Calculated properties

With DFT (r2SCAN), we obtain for a neutral Y interstitial in YAl6 [P4/nbm] (28-atom cell) a density of states within about 0.4 eV of the Fermi level of 0.360 states/eV per atom.
Calculations on Y6In3O2 [I4/mmm] with r²SCAN+rVV10 yield a density of states within about 0.4 eV of the Fermi level of 0.468 states/eV per atom.
With HSE12s, we obtain for Al_Ga in trigonal Ta10Ga6N [No. 162] (1 in 12) (remark: doubtful: the average over energy may be far from the value at the Fermi level itself, and can even change the other way) a density of states within about 0.4 eV of the Fermi level of 0.319 states/eV per atom.
With r²SCAN+SOC, we obtain for W_Sr (site 1 of 2) in trigonal LiSr3Ru2O9 [No. 147] (1 in 9) a density of states within about 0.4 eV of the Fermi level of 0.474 states/eV per atom.